DFT results

scalar-relativistic Hartree-Fock gives a pair of neutral S and Kr atoms in vacuum (lowest electronic state found, head-on collision, vs. center-of-mass energy) (remark: not checked against measurements) a distance of closest approach at 1 eV of 2.583 angstrom, a distance of closest approach at 3 eV of 2.071 angstrom, a distance of closest approach at 10 eV of 1.621 angstrom, a distance of closest approach at 30 eV of 1.342 angstrom, a distance of closest approach at 100 eV of 1.048 angstrom and a distance of closest approach at 300 eV of 0.767 angstrom.

r2SCAN with HSE06 band edges gives substitutional Sb on the Si site in hexagonal MoSi2 (remark: a further charge may be stable; this method missed its lab check) a max. stable charge state q of 1 e and a lower end of the stable charge-state range of 0.00 e.

r2SCAN+rVV10 gives a free-standing (001) film of 4 cation layers cut from tetragonal (P42/nmc) Hf0.5Zr0.5O2 (indexed on a 3.6 × 3.6 × 5.2 Å cell, Hf and Zr in alternate planes, with 2 × (O replaced by 2 F) on each face per 26 Å² cell) (remark: not checked against measurements; the film left that phase as it relaxed, and what it became depends on the search) a cation Bader charge averaged over cation layer 1 on both sides (layer 1 = outermost) of 2.79 e and a cation Bader charge averaged over cation layer 2 on both sides (layer 1 = outermost) of 2.68 e.

RPBE on rescaled PBEsol geometries gives the solute Pb on the (100) surface of Cu (Fm-3m) (unreconstructed, with the step along [011], on the vicinal (9 -1 1) surface with terraces 11.4 Å wide, one Pb per 7.6 Å of step, relative to Pb in place of a top-layer Cu atom in the terrace's middle) (remark: not checked against measurements) a site energy for substitution of a step-edge Cu atom of -0.07 eV, a substitutional site energy at a surface-layer Cu position at the step bottom of 0.52 eV, a site energy as a step-attached adatom (extra Cu atom referenced to the bulk) of -0.03 eV and an E_site (solute adatom on the terrace, μ_Cu = E_bulk per atom) of 0.24 eV.

r2SCAN+rVV10 predicts that the reaction Si-N + NH3 → Si-NH2 + H-N of one molecule with one Si-N bond in a-Si3N4 (in the pre-reactive complex formed at one typical 1.74 Å bond, where the Si to be attacked has 4 N neighbours in the host and the leaving N binds 3 Si at 118° and 124° to that bond) (remark: a learned potential made the glass; other bonds change too) has a Bader atomic charge Q of the attacked silicon centre of 3.08 e, an AIM charge on the departing nitrogen atom of -2.31 e, an atoms-in-molecules (AIM) net charge of the molecule's nitrogen of -1.50 e and a QTAIM charge of the transferred H atom of 0.51 e.

HSE06 ΔSCF on r2SCAN+rVV10 geometries gives a C atom (bonded to 2 H and C, and to Ga of the surface) of intact adsorbed (3-dimethylaminopropyl)dimethylindium on bare amorphous InGaZnO4 (coverage 0.86 per nm²) (remark: its lab check passed, but had no case like this; one small patch, and a learned potential made the glass; partly dissociated, with a bond stretched by over 18%; at best metastable, as a reacted form is lower) a C 1s core-level binding energy (CLBE, from the surface's pre-adsorption vacuum level, aligned to one measured peak) of 289.35 eV.

ωB97M(2)//PBE0-D3(BJ) gives the gas-phase reaction InH3 + NH3 → InH2(NH2) + H2 (remark: not checked against measurements; the barrier from the reactants' complex may be much higher) a single-step enthalpy barrier at 298 K from separated reactants of 74.7 kJ/mol.

ωB97X-D3(BJ) gives the product complex for the gas-phase ligand-exchange reaction Rh(CH2CHCH2)3 + BH3 → RhH(CH2CHCH2)2 + BH2CH2CHCH2 (S = 0) a B–C distance (bond formed in the reaction) of 1.61 angstrom and a B–C Mayer BO (bond made in the reaction) of 1.03.

optB88-vdW//rev-vdW-DF2 gives CH2C(O)CHCCHC on Rh(111) (remark: the same calculation in rev-vdW-DF2 missed its lab check) an energy of formation from CH4(g), H2O(g) and H2(g) of 6.14 eV.

r²SCAN predicts that substitutional Hf on the Al site in sapphire (Al2O3) (spin state with total moment 1 μB for defect charge 0 and 0 μB for defect charge -1) has a mass-weighted atomic displacement between the relaxed 0 and -1 charge states of 5.01 amu^½ Å and a maximum atomic displacement between charge states 0 and -1 of 0.87 angstrom.

PBE0-D3(BJ)//ωB97X-D3(BJ) gives the product complex of the gas-phase reaction RuCp2 + SiH(NH2)3 → RuHCp + Si(NH2)3(cyclo[CHCHCHCHCH]) (singlet; second reactant: a molecular model of a hydride on nitride; surface modeled: silicon nitride) (remark: not checked against measurements) a ΔH(298 K) relative to separated reactants of 72.1 kJ/mol.

HSE06-D3(BJ)//r2SCAN+rVV10 gives the reaction Si2H6(g) → SiH3* + SiH3* (dissociative adsorption; the two halves go to facing atoms of two dimer rows) at whichever two nearby dimer atoms give the lowest path (bare Si and bare Si) on bare Si(001)-(2×1) surface, biaxial strain −1.5% (2.29 nm² surface cell) (remark: not checked against measurements) an E_ads before reaction (negative = bound) of -0.84 eV and a reaction energy at the most stable site found, from separated reactants to product of -2.72 eV.

PBE0-D3(BJ) on r2SCAN+rVV10 geometries predicts that the reaction Al-O + NH3 → Al-NH2 + H-O of one molecule with one Al-O bond in a-Zr2Al2O7 (one bond selected for low product energy, r = 1.79 Å, CN(attacked Al) = 4 O, CN(leaving O) = 2 Al + 1 Zr, angles to the bond at the leaving atom 112° and 135°) (remark: a learned potential made the glass; the attacked bond doesn't fully break) has a calculated Γ-point band gap of the cell at the transition state of 5.91 eV and a calculated band gap Eg of the simulation cell (Γ point, product) of 6.19 eV.

rev-vdW-DF2//r2SCAN+rVV10 gives the reaction HfCp2Cl2 → C10H9Cl2Hf* + H* (by C-H scission; HfCp2Cl2 = dichlorobis(cyclopentadienyl)hafnium) at a full inhibitor layer of acetylacetone (enol) (bound by Hacac → C5H7O2* + ½ H2; 2.5 per nm²), less one molecule per cell, on bare Ru(0001) (1.57 nm² cell) (remark: not checked against measurements) a transition-state level, with the zero of energy at the separated reactants of 0.01 eV, an energy barrier with respect to the adsorbed state of 0.90 eV, a shift of the transition-state energy by the inhibitor, inhibited less uninhibited surface, each at its best site of 1.62 eV and a ΔEr for forming the adsorbed products from the non-interacting reactants of -0.29 eV.

ωB97M-V//r2SCAN+rVV10 gives the reaction HfCpCl3 → Hf(C5H5)Cl2* + Cl* (HfCpCl3 = trichloro(cyclopentadienyl)hafnium) on OH-terminated a-MoO3 (4.1 OH/nm²) as a model for molybdenum native oxide (1.46 nm² supercell) (remark: not checked against measurements; one patch of a glass that a learned potential made) a ΔEr for forming the adsorbed products from the non-interacting reactants of -0.90 eV.

r2SCAN+rVV10 + transition-state theory with a kT/h prefactor gives regular hafnium-oxygen bond near the interface of amorphous HfO2 on amorphous In2O3 (1.5 Å into the amorphous HfO2 from interface 2, total charge 0, reaction: among the atoms of Hf-O + H2, a step that breaks In-O, In-O, In-O, In-O, In-O, O-Hf and H-H and forms In-O, In-O, In-O, In-O, In-O, In-O, In-O, O-H and O-H) (remark: one path at one site in one model; a more direct path may be much lower; an end point may not be fully relaxed; may include a change elsewhere in the stack; more than one step, with one saddle converged; not checked against measurements) a lg(kf/s⁻¹), ZPE-corrected, at 125 °C of 1.1 and a lg(kf/s⁻¹), ZPE-corrected, at 400 °C of 6.2.

HSE06 on r2SCAN geometries predicts that an O atom (bonded to 3 In and 1 Ga; 2.72 Å from the defect) at an O vacancy (charge +2; the missing O was bonded to 1 In and 2 Ga; nearest metals In at 2.1 Å, Ga at 2.6 Å, Ga at 2.7 Å, Zn at 3.2 Å and In at 3.3 Å) in amorphous In-Ga-Zn-O (In:Ga:Zn = 2:1:1) (remark: such values missed their lab check; a learned potential made the glass) has a ¹⁷O NMR quadrupolar coupling parameter C_Q of -1.38 MHz.

HSE06-D3(BJ)//r2SCAN+rVV10 gives the reaction Cl* + H* → HCl(g) (recombinative desorption; both atoms leave one Ge atom) with both atoms from the first of two neighbouring top atoms that aren't dimerised (GeH-Cl and SnH-H) on Ge(001)-(2×1):H surface, apart from the reacting sites (2.56 nm² surface cell) (remark: r2SCAN+rVV10 missed its lab check on barriers) a barrier height of 1.99 eV and an Eb,rev referenced to the adsorbed products of 0.97 eV.

r2SCAN + T-matrix and Boltzmann transport predicts that substitutional Mn on the Mg site in rock salt MgO (charge state +2, 3 unpaired electrons, free-carrier scattering neglected, defect concentration 1 × 10²⁰ cm⁻³, T = 300 K, RTA) (remark: this method missed its lab check on dopants that give free carriers; the defect's scattering is probably a little low; leaves out scattering by the defect's spin or reorientation) has a phonon frequency f_50 at 50% of the accumulated κph of 5.7 THz and a phonon mean free path ℓ at which the normalised accumulated κ is 50% of 35 nm.

ωB97M-V//PBE0-D3(BJ) predicts that the gas-phase reaction AlH(CH3)F → Al(CH2)F + H2 (remark: this method missed its lab check on main-group barriers) has a one-step enthalpy of activation, 298 K of 319.7 kJ/mol.

r²SCAN predicts that rock salt TiN (Fm-3m) (remark: not checked against measurements) has a PDOS_Ti-d(EF)/ΣPDOS(EF) of 86 %, a PDOS_N-s(EF)/ΣPDOS(EF) of 1 % and a N p contribution to the projected density of states at the Fermi level of 13 %.

rev-vdW-DF2 gives the band of the antisymmetric deformation of CH3 bonded to Si (6 modes per cell) at the reacting site after the step Si-H* + SiMe3(NMe2) → Si-SiMe3* + HNMe2 on 4H-SiC(0001):H (1 H per top Si) (cell area 1.0 nm²) (remark: the product may have lower forms) an ω_harm (intensity-weighted mean) of 1406 cm⁻¹.

r2SCAN+rVV10//rev-vdW-DF2 predicts that H loss from cyclo[C(CH2CH3)CH2CH2CH2CH2]* to the surface, giving cyclo[C(CH2CH3)CH2CH2CH2CH]* + H*, on Ir(211) (remark: not checked against measurements) has a reaction energy for separately adsorbed reactants and products of -1.18 eV.

GGA-PBEsol gives the band of the antisymmetric Si-O stretch of O bonded to two Si (one mode per cell) at the reacting site after the step O-H* + SiMe3Cl → O-SiMe3* + HCl on a-SiO2 surface at a coverage of 4.1 OH/nm² (cell area 1.5 nm²) (remark: not checked against measurements; one small patch, and a learned potential made the glass; the product may have lower forms; rough, from few k-points) an IIR per cell (in-plane, x + y) of 330 km/mol.